Relaxed structures from a DFT study of InMe3 adsorbed on GaN(0001), with H on three in four of the top Ga atoms

They can include metastable forms and reference structures, such as a clean host or a free molecule. Learned potentials proposed many of the starting structures, and made any amorphous part.

A slab (C3Ga48H27InN48), relaxed in r2SCAN+rVV10 with the first 57 atoms held:
127
Lattice="11.0056 0 0 -5.5028 9.5311 0 0 0 32" pbc="T T F"
H 1.828 0.011 5
H -0.904 1.589 5
H 1.828 3.166 5
H 7.331 3.188 5
H 4.598 4.766 5
H 7.331 6.343 5
H 1.828 6.365 5
H -0.904 7.943 5
H 1.828 9.52 5
N 7.339 0.003 6.02
N 4.586 1.589 5.953
N 10.085 1.589 6.02
N 1.836 3.18 6.02
N 7.339 3.174 6.02
N -0.917 4.766 5.953
N 4.582 4.766 6.02
N -3.667 6.357 6.02
N 1.836 6.351 6.02
N -0.921 7.943 6.02
N 4.586 7.943 5.953
N -3.667 9.528 6.02
Ga 3.708 0.068 6.603
Ga 0.917 1.589 6.64
Ga 6.341 1.589 6.603
Ga 3.708 3.109 6.603
Ga -1.795 3.245 6.603
Ga 0.839 4.766 6.603
Ga 6.42 4.766 6.64
Ga -1.795 6.286 6.603
Ga 3.708 6.422 6.603
Ga 0.917 7.943 6.64
Ga 6.341 7.943 6.603
Ga 3.708 9.463 6.603
N 3.668 0 8.559
N 9.171 0 8.559
N 0.917 1.589 8.559
N 6.42 1.589 8.559
N -1.834 3.177 8.559
N 3.668 3.177 8.559
N 0.917 4.766 8.559
N 6.42 4.766 8.559
N -1.834 6.354 8.559
N 3.668 6.354 8.559
N -4.586 7.943 8.559
N 0.917 7.943 8.559
Ga 1.834 0 9.197
Ga 7.337 0 9.197
Ga -0.917 1.589 9.197
Ga 4.586 1.589 9.197
Ga 1.834 3.177 9.197
Ga 7.337 3.177 9.197
Ga -0.917 4.766 9.197
Ga 4.586 4.766 9.197
Ga -3.668 6.354 9.197
Ga 1.834 6.354 9.197
Ga -0.917 7.943 9.197
Ga 4.586 7.943 9.197
N 1.831 0.009 11.134
N -0.912 1.597 11.136
N 1.823 3.177 11.135
N 7.345 3.186 11.135
N -0.917 4.763 11.139
N 4.594 4.764 11.131
N 7.339 6.346 11.135
N 1.826 6.352 11.135
N -0.914 7.934 11.141
N 1.831 9.526 11.132
N 4.586 1.591 11.168
N 4.585 7.944 11.164
Ga 9.161 0.034 11.769
Ga 0.913 1.596 11.823
Ga 6.457 1.597 11.768
Ga -1.828 3.183 11.821
Ga 3.644 3.208 11.769
Ga 0.907 4.763 11.817
Ga 6.424 4.762 11.818
Ga -1.835 6.335 11.8
Ga 3.651 6.327 11.764
Ga -4.554 7.94 11.765
Ga 0.923 7.938 11.801
Ga -1.848 9.508 11.756
N 9.149 0.017 13.734
N 0.917 1.59 13.739
N 6.447 1.588 13.73
N 3.658 3.202 13.731
N 9.171 3.17 13.745
N 0.923 4.765 13.739
N 6.422 4.764 13.733
N -1.844 6.348 13.736
N 3.665 6.33 13.724
N 0.922 7.941 13.73
N -4.565 7.954 13.727
N -1.846 9.518 13.74
Ga 4.593 1.604 13.99
Ga 4.582 7.944 13.992
Ga -0.908 7.917 14.317
Ga -0.911 4.747 14.447
Ga 1.828 6.343 14.449
Ga 1.809 0.029 14.476
Ga -0.908 1.603 14.476
Ga 1.813 3.179 14.475
Ga 7.352 3.199 14.476
Ga 4.617 4.766 14.481
Ga 7.33 6.339 14.45
Ga 1.821 9.515 14.473
H 10.09 1.525 16.03
H 1.86 3.169 16.031
H 7.308 3.169 16.031
H 4.576 4.775 16.033
H 1.877 6.405 16.003
H 7.3 6.401 16.005
H -0.91 7.958 15.996
H -3.626 9.511 16.031
H 1.787 9.527 16.029
C -0.915 4.874 16.44
H -1.844 5.392 16.712
H 0.011 5.399 16.71
H -0.909 3.916 16.958
In -0.911 7.328 17.837
H -3.492 8.12 17.946
H 1.675 8.106 17.935
H 1.544 6.444 18.541
H -3.369 6.455 18.545
C -2.916 7.445 18.574
C 1.097 7.437 18.567
H -2.896 7.811 19.601
H 1.081 7.807 19.592

A slab (C3Ga48H27InN48), relaxed in r2SCAN+rVV10 with the first 57 atoms held:
127
Lattice="11.0056 0 0 -5.5028 9.5311 0 0 0 32" pbc="T T F"
H 1.828 0.011 5
H -0.904 1.589 5
H 1.828 3.166 5
H 7.331 3.188 5
H 4.598 4.766 5
H 7.331 6.343 5
H 1.828 6.365 5
H -0.904 7.943 5
H 1.828 9.52 5
N 7.339 0.003 6.02
N 4.586 1.589 5.953
N 10.085 1.589 6.02
N 1.836 3.18 6.02
N 7.339 3.174 6.02
N -0.917 4.766 5.953
N 4.582 4.766 6.02
N -3.667 6.357 6.02
N 1.836 6.351 6.02
N -0.921 7.943 6.02
N 4.586 7.943 5.953
N -3.667 9.528 6.02
Ga 3.708 0.068 6.603
Ga 0.917 1.589 6.64
Ga 6.341 1.589 6.603
Ga 3.708 3.109 6.603
Ga -1.795 3.245 6.603
Ga 0.839 4.766 6.603
Ga 6.42 4.766 6.64
Ga -1.795 6.286 6.603
Ga 3.708 6.422 6.603
Ga 0.917 7.943 6.64
Ga 6.341 7.943 6.603
Ga 3.708 9.463 6.603
N 3.668 0 8.559
N 9.171 0 8.559
N 0.917 1.589 8.559
N 6.42 1.589 8.559
N -1.834 3.177 8.559
N 3.668 3.177 8.559
N 0.917 4.766 8.559
N 6.42 4.766 8.559
N -1.834 6.354 8.559
N 3.668 6.354 8.559
N -4.586 7.943 8.559
N 0.917 7.943 8.559
Ga 1.834 0 9.197
Ga 7.337 0 9.197
Ga -0.917 1.589 9.197
Ga 4.586 1.589 9.197
Ga 1.834 3.177 9.197
Ga 7.337 3.177 9.197
Ga -0.917 4.766 9.197
Ga 4.586 4.766 9.197
Ga -3.668 6.354 9.197
Ga 1.834 6.354 9.197
Ga -0.917 7.943 9.197
Ga 4.586 7.943 9.197
N 1.828 0.008 11.134
N -0.912 1.599 11.135
N 1.824 3.177 11.136
N 7.343 3.183 11.135
N -0.915 4.764 11.14
N 4.591 4.766 11.133
N -3.662 6.347 11.141
N 1.823 6.352 11.135
N -0.911 7.937 11.135
N 1.831 9.524 11.131
N 4.584 1.59 11.164
N 4.583 7.944 11.168
Ga 9.158 0.037 11.769
Ga 0.913 1.597 11.823
Ga 6.452 1.59 11.764
Ga -1.827 3.185 11.817
Ga 3.645 3.204 11.769
Ga 0.909 4.764 11.821
Ga 6.421 4.758 11.802
Ga -1.818 6.345 11.8
Ga 3.643 6.327 11.768
Ga -4.558 7.943 11.756
Ga 0.918 7.938 11.818
Ga -1.848 9.503 11.764
N 9.155 0.022 13.732
N 0.916 1.59 13.739
N 6.442 1.58 13.724
N 3.665 3.205 13.734
N 9.169 3.172 13.739
N 0.923 4.762 13.745
N 6.42 4.761 13.73
N 3.656 6.331 13.73
N -1.824 6.36 13.736
N -4.569 7.947 13.74
N 0.917 7.941 13.732
N -1.854 9.519 13.726
Ga 4.587 1.592 13.992
Ga 4.569 7.944 13.99
Ga -3.65 6.335 14.317
Ga 7.35 3.177 14.45
Ga -0.905 4.752 14.447
Ga -0.9 7.941 14.45
Ga 1.822 0.037 14.476
Ga -0.908 1.608 14.475
Ga 1.817 3.177 14.476
Ga 4.606 4.77 14.473
Ga 1.808 6.352 14.475
Ga 1.819 9.504 14.481
H 7.333 0.013 16.033
H 10.083 1.563 16.031
H 1.888 3.145 16.03
H 7.271 3.166 16.004
H 4.612 4.805 16.029
H 1.856 6.376 16.031
H 7.321 6.362 15.995
H -0.938 7.999 16.004
H -3.671 9.484 16.03
C -1.014 4.82 16.441
H -1.935 4.287 16.709
H -0.991 5.884 16.711
H -0.19 4.33 16.959
In -3.135 6.059 17.838
H 5.896 4.217 17.93
H -2.507 8.685 17.936
H 7.393 3.496 18.551
C 6.76 4.382 18.568
H -1.141 7.735 18.55
C -2.224 7.849 18.572
H 6.441 4.587 19.59
H -2.556 8.024 19.595

A slab (C3Ga48H27InN48), relaxed in r2SCAN+rVV10 with the first 57 atoms held:
127
Lattice="11.0056 0 0 -5.5028 9.5311 0 0 0 32" pbc="T T F"
H 1.828 0.011 5
H -0.904 1.589 5
H 1.828 3.166 5
H 7.331 3.188 5
H 4.598 4.766 5
H 7.331 6.343 5
H 1.828 6.365 5
H -0.904 7.943 5
H 1.828 9.52 5
N 7.339 0.003 6.02
N 4.586 1.589 5.953
N 10.085 1.589 6.02
N 1.836 3.18 6.02
N 7.339 3.174 6.02
N -0.917 4.766 5.953
N 4.582 4.766 6.02
N -3.667 6.357 6.02
N 1.836 6.351 6.02
N -0.921 7.943 6.02
N 4.586 7.943 5.953
N -3.667 9.528 6.02
Ga 3.708 0.068 6.603
Ga 0.917 1.589 6.64
Ga 6.341 1.589 6.603
Ga 3.708 3.109 6.603
Ga -1.795 3.245 6.603
Ga 0.839 4.766 6.603
Ga 6.42 4.766 6.64
Ga -1.795 6.286 6.603
Ga 3.708 6.422 6.603
Ga 0.917 7.943 6.64
Ga 6.341 7.943 6.603
Ga 3.708 9.463 6.603
N 3.668 0 8.559
N 9.171 0 8.559
N 0.917 1.589 8.559
N 6.42 1.589 8.559
N -1.834 3.177 8.559
N 3.668 3.177 8.559
N 0.917 4.766 8.559
N 6.42 4.766 8.559
N -1.834 6.354 8.559
N 3.668 6.354 8.559
N -4.586 7.943 8.559
N 0.917 7.943 8.559
Ga 1.834 0 9.197
Ga 7.337 0 9.197
Ga -0.917 1.589 9.197
Ga 4.586 1.589 9.197
Ga 1.834 3.177 9.197
Ga 7.337 3.177 9.197
Ga -0.917 4.766 9.197
Ga 4.586 4.766 9.197
Ga -3.668 6.354 9.197
Ga 1.834 6.354 9.197
Ga -0.917 7.943 9.197
Ga 4.586 7.943 9.197
N 1.83 0.009 11.135
N 7.338 0.003 11.125
N -0.912 1.6 11.139
N 1.823 3.176 11.137
N 7.344 3.188 11.138
N -0.919 4.765 11.142
N 4.595 4.766 11.135
N -3.663 6.345 11.138
N 1.828 6.343 11.13
N -0.922 7.932 11.13
N 4.585 1.589 11.17
N 4.586 7.943 11.168
Ga 9.163 0.035 11.763
Ga 0.914 1.594 11.827
Ga 6.453 1.601 11.763
Ga -1.828 3.188 11.831
Ga 3.644 3.206 11.771
Ga 0.9 4.758 11.817
Ga 6.427 4.766 11.827
Ga -1.832 6.339 11.82
Ga 3.652 6.327 11.763
Ga -4.549 7.938 11.769
Ga 0.915 7.939 11.756
Ga -1.848 9.5 11.766
N 9.152 0.018 13.737
N 0.916 1.591 13.744
N 6.444 1.584 13.735
N 3.661 3.201 13.732
N 0.918 4.763 13.748
N 6.422 4.766 13.744
N 3.661 6.332 13.741
N 0.923 7.943 13.654
N -4.564 7.951 13.73
N -1.847 9.509 13.744
N -1.834 3.176 13.753
N -1.84 6.357 13.751
Ga 4.584 1.594 13.993
Ga 4.591 7.946 13.997
Ga 1.807 6.359 14.357
Ga -0.899 7.92 14.406
Ga 1.813 9.499 14.388
Ga 1.811 0.027 14.487
Ga -0.907 1.613 14.482
Ga 1.817 3.175 14.482
Ga 7.356 3.2 14.484
Ga -0.921 4.762 14.503
Ga 4.62 4.757 14.491
Ga 7.34 6.341 14.475
H 10.072 1.494 16.032
H 7.285 3.128 16.035
H 1.881 3.169 16.035
H 4.551 4.779 16.042
H 7.286 6.404 16.028
H 1.721 6.56 15.972
H 1.685 9.36 15.992
H -3.64 9.51 16.038
C -0.91 4.763 16.485
In 0.14 7.814 16.808
H -1.19 3.776 16.858
H 0.087 4.972 16.885
H -1.638 5.474 16.887
H -2.847 7.685 17.924
H -2.223 9.214 18.595
C 0.888 7.739 18.82
H 1.977 7.718 18.797
C -2.725 8.277 18.831
H -3.712 8.5 19.233
H 0.514 6.835 19.3
H 0.547 8.612 19.374
H -2.148 7.722 19.569

A slab (C3Ga48H27InN48), relaxed in r2SCAN+rVV10 with the first 57 atoms held:
127
Lattice="11.0056 0 0 -5.5028 9.5311 0 0 0 32" pbc="T T F"
H 1.828 0.011 5
H -0.904 1.589 5
H 1.828 3.166 5
H 7.331 3.188 5
H 4.598 4.766 5
H 7.331 6.343 5
H 1.828 6.365 5
H -0.904 7.943 5
H 1.828 9.52 5
N 7.339 0.003 6.02
N 4.586 1.589 5.953
N 10.085 1.589 6.02
N 1.836 3.18 6.02
N 7.339 3.174 6.02
N -0.917 4.766 5.953
N 4.582 4.766 6.02
N -3.667 6.357 6.02
N 1.836 6.351 6.02
N -0.921 7.943 6.02
N 4.586 7.943 5.953
N -3.667 9.528 6.02
Ga 3.708 0.068 6.603
Ga 0.917 1.589 6.64
Ga 6.341 1.589 6.603
Ga 3.708 3.109 6.603
Ga -1.795 3.245 6.603
Ga 0.839 4.766 6.603
Ga 6.42 4.766 6.64
Ga -1.795 6.286 6.603
Ga 3.708 6.422 6.603
Ga 0.917 7.943 6.64
Ga 6.341 7.943 6.603
Ga 3.708 9.463 6.603
N 3.668 0 8.559
N 9.171 0 8.559
N 0.917 1.589 8.559
N 6.42 1.589 8.559
N -1.834 3.177 8.559
N 3.668 3.177 8.559
N 0.917 4.766 8.559
N 6.42 4.766 8.559
N -1.834 6.354 8.559
N 3.668 6.354 8.559
N -4.586 7.943 8.559
N 0.917 7.943 8.559
Ga 1.834 0 9.197
Ga 7.337 0 9.197
Ga -0.917 1.589 9.197
Ga 4.586 1.589 9.197
Ga 1.834 3.177 9.197
Ga 7.337 3.177 9.197
Ga -0.917 4.766 9.197
Ga 4.586 4.766 9.197
Ga -3.668 6.354 9.197
Ga 1.834 6.354 9.197
Ga -0.917 7.943 9.197
Ga 4.586 7.943 9.197
N 1.818 0 11.134
N -0.916 1.589 11.138
N 1.822 3.177 11.135
N 7.342 3.189 11.138
N -0.914 4.761 11.148
N 4.594 4.776 11.136
N 1.838 6.349 11.134
N 7.33 6.353 11.145
N -0.913 7.932 11.147
N 4.586 7.942 11.14
N 1.842 9.527 11.127
N 4.589 1.593 11.162
Ga -1.862 9.516 11.73
Ga 0.91 1.59 11.814
Ga 6.463 1.59 11.76
Ga -1.83 3.169 11.805
Ga 3.647 3.215 11.752
Ga 0.921 4.768 11.808
Ga 6.417 4.765 11.817
Ga -1.846 6.334 11.77
Ga 3.67 6.362 11.812
Ga 0.944 7.939 11.779
Ga 6.407 7.943 11.812
Ga 3.676 9.528 11.804
N 3.654 0 13.712
N 0.918 1.581 13.732
N 6.449 1.595 13.725
N 3.655 3.197 13.709
N 9.168 3.175 13.743
N -1.839 6.349 13.746
N 3.662 6.35 13.734
N 0.943 7.943 13.706
N 3.653 9.53 13.723
N 0.923 4.759 13.751
N 6.421 4.771 13.753
N -4.587 7.95 13.751
Ga 4.597 1.609 13.974
Ga -0.879 7.957 14.201
Ga -0.903 4.745 14.342
Ga 10.084 1.557 14.438
Ga 7.315 6.367 14.382
Ga 1.802 0.012 14.465
Ga 1.827 3.153 14.461
Ga 7.344 3.192 14.467
Ga 4.573 4.779 14.451
Ga 1.849 6.35 14.458
Ga 4.556 7.95 14.452
Ga 1.851 9.522 14.467
H -0.898 7.981 15.907
H -0.902 1.567 15.999
H 1.902 3.132 16.014
H 7.337 3.176 16.029
H 4.547 4.721 16.01
H 1.743 6.402 16.018
H 4.548 7.955 16.01
H -3.553 9.51 16.022
H 1.747 9.528 16.02
H -0.579 3.519 16.108
H 6.032 6.252 16.189
C -0.771 4.513 16.542
C 7.078 6.367 16.512
In -1.628 6.598 16.881
H 0.168 4.744 17.049
H 7.172 5.477 17.145
H -4.021 7.273 17.119
H -1.532 4.202 17.269
C -1.471 6.992 18.984
H -1.932 7.952 19.211
H -0.42 7.019 19.267
H -1.979 6.203 19.538

A slab (C3Ga48H27InN48), relaxed in r2SCAN+rVV10 with the first 57 atoms held:
127
Lattice="11.0056 0 0 -5.5028 9.5311 0 0 0 32" pbc="T T F"
H 1.828 0.011 5
H -0.904 1.589 5
H 1.828 3.166 5
H 7.331 3.188 5
H 4.598 4.766 5
H 7.331 6.343 5
H 1.828 6.365 5
H -0.904 7.943 5
H 1.828 9.52 5
N 7.339 0.003 6.02
N 4.586 1.589 5.953
N 10.085 1.589 6.02
N 1.836 3.18 6.02
N 7.339 3.174 6.02
N -0.917 4.766 5.953
N 4.582 4.766 6.02
N -3.667 6.357 6.02
N 1.836 6.351 6.02
N -0.921 7.943 6.02
N 4.586 7.943 5.953
N -3.667 9.528 6.02
Ga 3.708 0.068 6.603
Ga 0.917 1.589 6.64
Ga 6.341 1.589 6.603
Ga 3.708 3.109 6.603
Ga -1.795 3.245 6.603
Ga 0.839 4.766 6.603
Ga 6.42 4.766 6.64
Ga -1.795 6.286 6.603
Ga 3.708 6.422 6.603
Ga 0.917 7.943 6.64
Ga 6.341 7.943 6.603
Ga 3.708 9.463 6.603
N 3.668 0 8.559
N 9.171 0 8.559
N 0.917 1.589 8.559
N 6.42 1.589 8.559
N -1.834 3.177 8.559
N 3.668 3.177 8.559
N 0.917 4.766 8.559
N 6.42 4.766 8.559
N -1.834 6.354 8.559
N 3.668 6.354 8.559
N -4.586 7.943 8.559
N 0.917 7.943 8.559
Ga 1.834 0 9.197
Ga 7.337 0 9.197
Ga -0.917 1.589 9.197
Ga 4.586 1.589 9.197
Ga 1.834 3.177 9.197
Ga 7.337 3.177 9.197
Ga -0.917 4.766 9.197
Ga 4.586 4.766 9.197
Ga -3.668 6.354 9.197
Ga 1.834 6.354 9.197
Ga -0.917 7.943 9.197
Ga 4.586 7.943 9.197
N 1.836 0.008 11.134
N -0.91 1.59 11.134
N 4.586 1.589 11.142
N 1.837 3.169 11.135
N 7.329 3.179 11.134
N 4.592 4.76 11.134
N 7.335 6.347 11.133
N 1.83 6.36 11.134
N -0.912 7.949 11.135
N 1.827 9.529 11.134
N -0.917 4.766 11.168
N 4.586 7.943 11.166
Ga 3.669 0.002 11.8
Ga 9.152 0.027 11.768
Ga 0.921 1.589 11.819
Ga 6.418 1.588 11.799
Ga 3.67 3.175 11.8
Ga 9.151 3.151 11.771
Ga 0.95 4.761 11.772
Ga 6.419 4.762 11.818
Ga 3.655 6.324 11.767
Ga -1.846 6.385 11.772
Ga -4.553 7.946 11.767
Ga 0.915 7.946 11.819
N 9.166 0.024 13.733
N 0.918 1.59 13.736
N 6.433 1.586 13.728
N 3.664 3.189 13.73
N 9.161 3.155 13.737
N 0.942 4.767 13.739
N 6.421 4.764 13.735
N 3.652 6.337 13.733
N -1.848 6.375 13.739
N -4.562 7.936 13.732
N 0.916 7.943 13.736
N -1.843 9.521 13.73
Ga -0.917 4.766 13.997
Ga 4.586 7.942 13.993
Ga 4.586 1.587 14.319
Ga 1.835 0.014 14.455
Ga -0.887 1.59 14.481
Ga 1.843 3.158 14.464
Ga 7.317 3.179 14.462
Ga 4.598 4.757 14.452
Ga 7.323 6.327 14.481
Ga 1.819 6.379 14.482
Ga -0.906 7.959 14.465
Ga 1.822 9.526 14.453
H 10.082 1.589 16.037
H 1.846 3.171 16.028
H 7.328 3.173 16.023
H 4.587 4.784 16.018
H -3.669 6.356 16.037
H 1.839 6.351 16.037
H -0.918 7.954 16.028
H -3.689 9.516 16.018
H 1.854 9.526 16.018
C 4.58 1.59 16.404
H 5.51 1.029 16.516
H 3.629 1.076 16.52
H 4.616 2.679 16.494
In 4.65 1.699 18.743
H 7.295 2.072 18.73
H 6.488 3.639 18.749
H 2.014 1.317 18.895
H -2.668 9.289 19.02
C 6.5 2.648 19.203
C 2.833 0.787 19.382
H 6.677 2.727 20.273
H 2.704 0.804 20.461

A slab (C3Ga48H27InN48), relaxed in r2SCAN+rVV10 with the first 57 atoms held:
127
Lattice="11.0056 0 0 -5.5028 9.5311 0 0 0 32" pbc="T T F"
H 1.828 0.011 5
H -0.904 1.589 5
H 1.828 3.166 5
H 7.331 3.188 5
H 4.598 4.766 5
H 7.331 6.343 5
H 1.828 6.365 5
H -0.904 7.943 5
H 1.828 9.52 5
N 7.339 0.003 6.02
N 4.586 1.589 5.953
N 10.085 1.589 6.02
N 1.836 3.18 6.02
N 7.339 3.174 6.02
N -0.917 4.766 5.953
N 4.582 4.766 6.02
N -3.667 6.357 6.02
N 1.836 6.351 6.02
N -0.921 7.943 6.02
N 4.586 7.943 5.953
N -3.667 9.528 6.02
Ga 3.708 0.068 6.603
Ga 0.917 1.589 6.64
Ga 6.341 1.589 6.603
Ga 3.708 3.109 6.603
Ga -1.795 3.245 6.603
Ga 0.839 4.766 6.603
Ga 6.42 4.766 6.64
Ga -1.795 6.286 6.603
Ga 3.708 6.422 6.603
Ga 0.917 7.943 6.64
Ga 6.341 7.943 6.603
Ga 3.708 9.463 6.603
N 3.668 0 8.559
N 9.171 0 8.559
N 0.917 1.589 8.559
N 6.42 1.589 8.559
N -1.834 3.177 8.559
N 3.668 3.177 8.559
N 0.917 4.766 8.559
N 6.42 4.766 8.559
N -1.834 6.354 8.559
N 3.668 6.354 8.559
N -4.586 7.943 8.559
N 0.917 7.943 8.559
Ga 1.834 0 9.197
Ga 7.337 0 9.197
Ga -0.917 1.589 9.197
Ga 4.586 1.589 9.197
Ga 1.834 3.177 9.197
Ga 7.337 3.177 9.197
Ga -0.917 4.766 9.197
Ga 4.586 4.766 9.197
Ga -3.668 6.354 9.197
Ga 1.834 6.354 9.197
Ga -0.917 7.943 9.197
Ga 4.586 7.943 9.197
N 1.82 0.001 11.138
N -0.912 1.582 11.133
N 1.826 3.17 11.136
N 7.333 3.187 11.134
N 4.591 4.774 11.137
N 1.842 6.362 11.14
N 7.329 6.355 11.14
N -0.909 7.941 11.136
N 4.591 7.933 11.134
N 1.836 9.521 11.134
N 4.581 1.589 11.163
N -0.913 4.774 11.16
Ga 6.447 1.585 11.744
Ga 9.168 3.159 11.748
Ga 0.912 1.583 11.821
Ga 3.653 3.212 11.764
Ga 0.949 4.773 11.776
Ga 6.416 4.775 11.818
Ga -1.854 6.38 11.779
Ga 3.676 6.362 11.826
Ga 0.921 7.938 11.817
Ga 6.409 7.941 11.825
Ga -1.86 9.502 11.765
Ga 3.681 9.512 11.784
N 6.433 1.593 13.719
N 3.647 3.193 13.725
N 9.163 3.179 13.706
N 0.944 4.764 13.737
N 6.422 4.765 13.747
N 3.674 6.342 13.748
N -1.837 6.385 13.743
N -4.581 7.942 13.748
N 0.923 7.945 13.749
N -1.848 9.509 13.724
N 3.673 9.515 13.699
N 0.902 1.587 13.754
Ga 4.569 1.588 13.984
Ga -0.907 4.782 14.04
Ga 10.08 1.567 14.406
Ga 7.329 3.2 14.394
Ga 1.858 9.517 14.364
Ga 1.822 3.156 14.478
Ga 4.589 4.775 14.479
Ga 1.86 6.364 14.479
Ga 7.319 6.367 14.479
Ga 4.592 7.931 14.481
Ga -0.893 7.954 14.482
Ga -3.689 9.522 14.479
H 1.888 0.047 16.031
H 7.438 0.204 15.981
H 7.462 2.999 15.992
H 1.838 3.17 16.033
H 4.605 4.656 16.029
H -3.643 6.321 16.033
H 1.805 6.351 16.033
H -0.905 8.007 16.035
H -0.05 4.364 16.543
H -1.849 4.672 16.461
C 4.567 7.948 16.462
In 9.004 1.483 16.784
H 4.824 6.956 16.837
H 3.572 8.175 16.858
H 5.306 8.644 16.868
C -0.918 4.829 17.015
H -0.75 5.898 17.12
H -1.044 4.38 18.001
C 8.389 1.436 18.843
H 7.547 2.113 18.982
H 8.083 0.421 19.095
H 9.212 1.736 19.49
